First-principles data

[DFT-PBEsol] CaHgI2 (calcium mercury iodide) in R-3m, no. 166 (remark: without LO-TO splitting): top zone-centre optical mode = 214 cm-1
[hybrid DFT (HSE06)] BeCdGeS4 in I-4, no. 82: V/N = 21.0 Å3/atom
[DFT (r2SCAN)] CaScCu2Pb2 intermetallic in P-3m1, no. 164, +1% biaxial strain in the (0001) plane (remark: doubtful): ΔE vs. the undeformed cell = 2.189 meV per atom
[DFT-PBEsol] Mg3Co2Cu intermetallic in Cmmm, no. 65: Debye temperature (elastic) = 453.0 K
[DFT-PBEsol] Zr2GaN (zirconium gallium nitride) in Cm, no. 8: mean density of states in a window of roughly ±0.4 eV centred on EF = 0.380 states/eV per atom, max. Γ phonon freq. (computed cell) = 537.4 cm-1
[r²SCAN+D3(BJ)] 1T-titanium disulfide, +2.25% shear strain between [11-20] and [1-100] (remark: without LO-TO splitting): top zone-centre optical mode = 380 cm-1
[DFT-PBEsol] Na2YScSeS3 in Pm: isotropic aggregate VP = 5.196 km s⁻¹, transverse acoustic velocity vT in polycrystalline form = 3.066 km s⁻¹, Debye temperature (elastic) = 363.3 K
[DFT (r2SCAN)] MgSi2 in R-3m: C13 = 32.68 GPa, C33 = 114.6 GPa, C44 = 28.57 GPa, Poisson's ratio νH in the Hill approximation = 0.255, isotropic aggregate VP = 7.351 km s⁻¹, transverse acoustic velocity vT in polycrystalline form = 4.218 km s⁻¹